We ran r2SCAN on 6H-ZnS [P6_3mc] (initial symmetry P63mc, configuration 2) (remark: doubtful: it includes the strain energy of another functional's geometry) and found that its energy per atom referenced to form 1 in space group P63mc is -0.40 meV atom⁻¹.
We ran PW91 on 6H-SiC [P63mc] (started as P63mc (form 2)) (remark: doubtful: it includes the strain energy of another functional's geometry) and found that its energy per atom referenced to form 1 in space group P63mc is -0.15 meV atom⁻¹.